Simulation summary

| Compound | Space group | Case | Functional | Remark | Result |
|---|---|---|---|---|---|
| rock-salt YAs | - | neutral yttrium vacancy, 32-atom supercell, Y-rich conditions | PET-OMAD-S (machine-learned potential) | - | defect formation enthalpy ΔH$_{f}$ 6.1 eV |
| MgSnSSe(11-20) slab | R3m, no. 160 | 5.9 Å slab | HSE06@PBE | - | CBM depth below vacuum 2.9 eV |
| Ag3InS2 | Ibam | - | PBE+D3(BJ) | - | calculated energy band gap 0.4 eV |
| Cd$_{2}$Mg$_{2}$S$_{3}$Se | Pmm2, no. 25 | substitutional bismuth on the magnesium site (next to 4 S), doped with 25% bismuth | DFT (LDA) | - | length of lattice vector a 4.128 Å; cell parameter along the b axis 4.146 Å; lattice constant c 11.59 Å; average distance from the dopant site to its 4 nearest neighbors 2.791 Å; volume change per atom 4.316 % |
| Bi$_{2}$Br$_{3}$Cl$_{3}$ | - | 2D form | optB88-vdW | doubtful | VBM depth below vacuum 7.7 eV |
| Ga8InAlSb10 | Pm, monoclinic | - | PET-OMat-S (machine-learned potential) | - | Hill-averaged shear modulus G$_{H}$ 27.04 GPa; modulus of elasticity (Hill average) 67.05 GPa; maximum zone-centre vibrational frequency of the computational cell 300.8 cm^-1; excess enthalpy over a mechanical mixture of R3m InGa$_{4}$Sb$_{5}$ and R3m AlGa$_{4}$Sb$_{5}$ -0.345 meV atom⁻¹ |
| Ga$_{2}$Al$_{2}$P$_{3}$Sb | R3m, no. 160 | neutral native aluminum interstitial, 32-atom supercell, referenced to the pure elements | PW91 | doubtful: it includes the strain energy of another functional's geometry | defect formation enthalpy ΔH$_{f}$ 2.2 eV |
| GeSi$_{9}$C$_{4}$ | Cm, no. 8 | neutral silicon vacancy (site 5 of 9), 42 atoms per supercell | DFT-PBEsol | - | density of states within about 0.4 eV of the Fermi energy 0.139 states/eV per atom |
| NaFeO$_{2}$(11-20) slab | R-3m, no. 166 | 7.1 Å slab | RPBE | - | net magnetization 0.6 μB/atom |
| CdHgSeTe | Pmm2, no. 25 | - | DFT (LDA) | - | calculated E$_{gap}$ (HOMO-LUMO) 0.000 eV |
| CuAl3 | P-3m1 | neutral Cu vacancy, 36-atom cell | optB88-vdW | - | density of states within about 0.4 eV of the Fermi energy 0.350 states/eV per atom |
| Hg$_{2}$Zn$_{3}$S$_{2}$Se$_{3}$ | Cm, no. 8 | substitutional aluminum on the mercury site (next to 3 S and 1 Se), 1/6 substitution | WC | doubtful: it includes the strain energy of another functional's geometry | ΔE$_{sub}$ -0.9 eV |
| CuGaSSe | Cc | (010) surface, 11.5 Å film | DFT (LDA) | - | VBM depth below vacuum 5.3 eV |
| As$_{4}$Te$_{3}$Se$_{3}$ | - | 2D form | DFT-PBEsol | doubtful | VBM depth below vacuum 4.7 eV |
| W$_{2}$Ta$_{2}$S$_{3}$Te$_{3}$Se$_{2}$ | P3m1, no. 156 | - | rVV10 | - | density of states within about 0.4 eV of the Fermi energy 0.495 states/eV per atom |
| IrPd$_{2}$NiGe$_{2}$(010) slab | P2$_{1}$/m, no. 11 | 7.5 Å slab | DFT (r2SCAN) | - | calculated energy band gap 0.0 eV |